First-principles data

[r2SCAN with HSE06 band edges] calcium titanate-type magnesium aluminum oxide, substitutional fluorine on the oxygen site (F(O)), Wyckoff position 4c at (0, 0.45, 0.25), growth conditions giving the defect its lowest formation energy (remark: further charges may be stable): formation energy with the Fermi level at midgap = -0.04 eV
[r2SCAN with HSE06 band edges] AlGeS₃Tl (space group P2₁/m, monoclinic), aluminum-on-germanium antisite defect (Al(Ge)), under the most favorable growth conditions for the defect (remark: further charges may be stable): formation energy with the Fermi level at midgap = 1.14 eV